VFeCoGa [F-43m], -1.6% equibiaxial strain in (001) / PBEsol+SOC / net magnetization 0.24 Bohr magnetons per atom
EuAl2GaSi [I4mm] / HSE06 / net magnetization 1.42 Bohr magnetons per atom
MgMnPt4Au2N2 [I4/mmm] / HISS (remark: not the ground state) / net magnetization 0.41 Bohr magnetons per atom
CaMo2O4 [I4_1/amd], +3.6% [100] uniaxial strain / HSE06 / net magnetization 0.00 Bohr magnetons per atom
FeRhCoSi [F-43m], +2% strain along the [001] axis, no transverse cell relaxation / rev-vdW-DF2 / net magnetization 1.18 Bohr magnetons per atom
Co10TiAl [Imm2] / LDA / net magnetization 0.92 Bohr magnetons per atom
Sc5FeS6 [P-31m] / PBEsol+SOC (remark: not the ground state) / net magnetization 0.17 Bohr magnetons per atom
MnHfBr6 [R-3], in the MnPtBr6 lattice / PBEsol / net magnetization 0.00 Bohr magnetons per atom
wolframite-type nickel molybdate / optB88-vdW (remark: not the ground state) / net magnetization 0.33 Bohr magnetons per atom
CrW2CN2 [C2], at p = 5 GPa / r2SCAN+rVV10 / net magnetization 0.28 Bohr magnetons per atom
LaBiTiAlO6 [R3] / WC / net magnetization 0.09 Bohr magnetons per atom
PdNi2Ga [P4/mmm], +0.8% equibiaxial strain in (110) / HSE06 (remark: doubtful: it relaxed to a cell whose proportions differ from the given one's by over 8%) / net magnetization 0.35 Bohr magnetons per atom
HgMn3STe3 [C2] / TASK / net magnetization 0.00 Bohr magnetons per atom
VWCo2Sb2 [P-4m2] / TM / net magnetization 0.49 Bohr magnetons per atom
Ti2CoIr2CuGa2 [P-4m2] / vdW-DF-cx / net magnetization 0.15 Bohr magnetons per atom
AgCoSe2 [I-42d] / BEEF-vdW / net magnetization 0.00 Bohr magnetons per atom